DFT results

Calculations on Hf_Ti in cubic Ti6Rh7Al16 (No. 225) (1 out of 6) with LDA (remark: doubtful: it includes the strain energy of another functional's geometry) yield a substitution energy of -0.28 eV.
With HSE06, we obtain for Pb substituting for Sn in Ag2ZnSnS4 (I-4) (1 in 4) (remark: doubtful: it includes the strain energy of another functional's geometry) a substitution energy of 1.19 eV.
Calculations on W_Ta in monoclinic Zr3Ta2C5 (No. 12) (1 out of 6) with r2SCAN yield a substitution energy of 1.81 eV.
Calculations on Ta_Mo in rhombohedral MoAgCl6 (No. 148) (1 out of 4) with BEEF-vdW (remark: doubtful: it includes the strain energy of another functional's geometry) yield a substitution energy of -3.18 eV.
With r2SCAN, we obtain for Ag_Pd (site 2 of 5) in orthorhombic MnPd11 (No. 71) (1 out of 33) (remark: not the ground state) a substitution energy of 0.08 eV.
With r2SCAN, we obtain for Zr_Ca in orthorhombic CaIrInGa2Al (No. 51) (1 out of 4) a substitution energy of 0.84 eV.
Calculations on Ce_La in monoclinic CaLa2CoBi (No. 10) (1 out of 12) with r2SCAN (remark: doubtful) yield a substitution energy of -0.28 eV.
With r²SCAN+rVV10, we obtain for W_Sc in cubic ScCo (No. 221) (1 out of 16) (remark: doubtful) a substitution energy of 0.54 eV.
Calculations on Zn_Ni in cubic Ti3Ni (No. 223) (1 out of 8) with BEEF-vdW yield a substitution energy of 0.29 eV.
With mBEEF, we obtain for Y_Mg in wurtzite MgTe (1 out of 24) (remark: doubtful: it includes the strain energy of another functional's geometry) a substitution energy of 0.81 eV.
With LDA, we obtain for Cl substituting for Br (site 1 of 3) in KTl4Br5 (Immm) (1 in 15) a substitution energy of -0.17 eV.
Calculations on Mn_V in tetragonal scheelite BiVO4 (1 out of 4) with r2SCAN yield a substitution energy of 3.83 eV.
Calculations on Cd_Ag (site 1 of 2) in trigonal Ba2Ag (No. 157) (1 out of 9) with MACE-MPA-0 (machine-learned potential) yield a substitution energy of -0.12 eV.
Calculations on Se substituting for Te (site 1 of 2) in YAgTe2O8 (I-4) (1 in 8) with PBEsol yield a substitution energy of 0.77 eV.
With r2SCAN, we obtain for Al_P (site 1 of 5) in monoclinic BeP2 (No. 15) (1 out of 16) a substitution energy of 2.30 eV.
Calculations on In_Si (site 2 of 2) in tetragonal MgBeSi2As4 (No. 82) (1 out of 10) with PBEsol yield a substitution energy of 0.38 eV.